| Compound | Symmetry | Case | Functional | Remark | Electron effective mass m* [mₑ] | measured |
|---|---|---|---|---|---|---|
| C2H8MgN2O4S2 | P21/c | at 4 GPa | r2SCAN+D3(BJ) | - | 1.42 | - |
| C$_{5}$FeO$_{5}$ | C2/c | under 4 GPa | LDA | - | 4.02 | - |
| C$_{6}$H$_{2}$Cl$_{2}$O$_{4}$ | P2$_{1}$/c | (001)-plane biaxial strain: -2% | r2SCAN+D3(BJ) | - | 2.69 | - |
| Ba$_{2}$SnTe$_{3}$ | C2/c | under 3 GPa | PBEsol | doubtful | 0.47 | - |
| MgGaSiN$_{3}$ | Cc | +2% biaxial (001) strain at constant perpendicular cell length | r²SCAN | - | 0.30 | - |
| Hf$_{2}$SnGeO$_{8}$ | Pmmn | - | PBEsol | - | 0.38 | - |
| Y$_{2}$SeO$_{6}$ | I$\bar{4}$2m | (110)-plane biaxial strain: -3% | r²SCAN | - | 0.73 | - |
| AuAs$_{3}$O$_{8}$ | C2/m | - | MGGAC | - | 0.61 | - |
| In$_{2}$AlPAs$_{2}$ | P3m1 | under 1.5 GPa | HSE06 | - | 0.09 | - |
| TaNO | C2/m | +1.6% biaxial strain in the (100) plane | PBEsol | - | 1.21 | - |
| BaHfAsPO$_{8}$ | Cm | - | mBJ | doubtful | 1.49 | - |
| Mg$_{5}$HgS$_{4}$Se$_{2}$ | P3m1 | -4.5% biaxial (11$\bar{2}$0) strain at constant perpendicular cell length | MGGAC | - | 0.33 | - |
| zirconium disulphide (ZrS$_{2}$) | P6$_{3}$mc | - | LDA | doubtful: differences from other cells or methods may come from unequal k-meshes, smearings or other settings | 0.71 | - |
| CsLuCl2Br2 | R3m | at 1 GPa | rev-vdW-DF2 | doubtful | 1.76 | - |
| CuMnO2 | P-1 | +2% uniaxial strain along [100], other dimensions held | vdW-DF2 | - | 1.15 | - |
| Cd6TiO8 | Fm-3m | - | PBEsol | doubtful: the gap is so narrow that the bands may be inverted | 0.20 | - |
| 2H-barium nickel trioxide | P6$_{3}$/mmc | - | TPSS | - | 1.41 | - |
| Nb2O5 | P-1 | at 16 GPa | r2SCAN+rVV10 | - | 1.30 | Nb2O5 (phase not stated) at ambient pressure: electron mass = 3 m_e (density-of-states) |
| Cu$_{2}$GeS$_{2}$Te | Imm2 | - | r²SCAN | - | 0.26 | - |
| RbNaCuP | P2$_{1}$/m | - | PBEsol | - | 0.25 | - |
| rhombohedral elemental sulfur | R$\bar{3}$ | (0001)-plane biaxial strain: +2.25% | LDA | - | 0.64 | - |
| AuInS$_{2}$ | P4$_{2}$/m | +1% biaxial (001) strain at constant perpendicular cell length | r²SCAN | doubtful: it relaxed to a cell whose proportions differ from the given one's by over 8% | 1.93 | - |
| hexagonal cadmium(II) telluride | - | - | PBEsol | - | 0.06 | CdTe (F-43m): electron mass = 0.11 m_e (298 K) |
| cadmium niobate (Cd$_{2}$Nb$_{2}$O$_{7}$) | C2/m | - | PBEsol | doubtful | 1.33 | - |
| Na$_{4}$SeO$_{5}$ | I4 | at the lattice parameters of Na$_{4}$TeO$_{5}$ | LDA | - | 0.48 | - |
| thortveitite (scandium pyrosilicate) | C2/m | under 3 GPa | HSE06 | - | 1.75 | - |
| cubic BaHf2O6Sr | Fm-3m | - | MS1 | - | 0.48 | - |
| C4H12Sb10S8 | P-1 | at 2 GPa | HSE06+D3 | - | 0.69 | - |
| C$_{4}$H$_{10}$N$_{2}$O$_{2}$ | Pnma | +1.6% biaxial (100) strain at constant perpendicular cell length | r2SCAN+D4 | - | 2.44 | - |
| barium hafnium sulfide (BaHfS$_{3}$) | R$\bar{3}$ | - | TASK | - | 1.18 | - |
| tetragonal UCs2Se4 | No. 139 | - | HSE06 | - | 0.89 | - |
| chalcopyrite magnesium germanium diarsenide | - | (100)-plane biaxial strain: -1.2% | GLLB-SC | - | 0.11 | - |